Simulation summary

compound; symmetry; system; method; remark; result
monoclinic ordered In₀.₅Ga₀.₅SeI; Cm; -; r²SCAN+D3(BJ); -; "shortest distance from In to its first shell of neighbours 2.618 Å; longest distance from In to its first shell of neighbours 2.689 Å"
cubic Cu1 Ni1 Te1; F4̄3m; -1% biaxial strain parallel to (001); PET-OMat-S (machine-learned potential); without LO-TO splitting; top optical phonon 212 cm-1
hexagonal Pt1 Si1 Ti1; P6₃mc; -; AM05; -; volume 14.9 Å³/atom
tetragonal Ir1 Ni4; I4/m; -; PBEsol; -; "elastic constant C13 206.3 GPa; elastic constant C33 334.3 GPa; elastic constant C44 155.5 GPa; largest spin moment on one atom 0.277 μB; Poisson's ratio (Hill average) 0.307; longitudinal speed of sound in a polycrystal 5.619 km/s"